Computed values

Q: What does r²SCAN+rVV10 give for one Pb atom on free-standing monolayer h-BN with a six-atom hole (one ring) whose 6 rim atoms each carry one H (where it lands)?
A: The Bader charge of Pb is 0.03 e, the Hirshfeld moment on Pb is 1.67 μB, the total magnetic moment is 2 μB and the shortest lead–nitrogen distance is 2.67 Å.

Q: What does r²SCAN give for Pb_Si at the (111) extrinsic stacking fault in cubic SiC (space group F-43m, #216) (charge state 0)?
A: The lead Bader net charge at the nearest site to the fault plane is 1.20 e, the shortest interatomic distance from Pb at the site adjacent to the fault plane (closest site) is 2.147 Å, the Bader charge on Pb in the bulk-like region far from the fault is 1.16 e, the shortest interatomic distance to Pb at a site far from the fault is 2.15 Å and the ΔV_rel at a site remote from the fault plane is 12.4 Å³.

Q: What does r²SCAN+rVV10 give for single Pb atom on free-standing monolayer 1H-WSe2 with a single W vacancy (relaxed adsorption configuration, approached from below)?
A: The Bader charge of Pb is 0.83 e, the Hirshfeld moment on Pb is 0.05 μB, the total magnetic moment is 2 μB and the shortest lead–selenium distance is 2.69 Å.